We ran PBE+D3(BJ) on a sheet of 1T-TiSe2 (P-3m1) (2 layers) and found that its cleavage energy E_cl is 0.59 J m-2.
We ran LAK on a sheet of BiSbSeTe2 and found that its E_vac − E_CBM is 4.01 eV.